DFT results

Ti2GaZn3 in R-3m, #166 was studied in PBEsol+SOC, where its average DOS within approximately ±0.4 eV of the Fermi level equals 0.794 states/eV per atom, its maximum spin magnetic moment on a single atom equals 0.516 μB and its largest magnitude of the atomic orbital moment μ_L equals 0.012 μB.
Within r²SCAN, HfZr2N in Cmc21, #36 is found to have a cell length a of 3.232 Å, a cell length b of 17.01 Å, a c lattice constant of 5.200 Å, a ρ of 8.712 g cm⁻³, an average nearest-neighbor distance of 2.241 Å and a mean nearest-neighbour distance of Zr of 2.291 Å.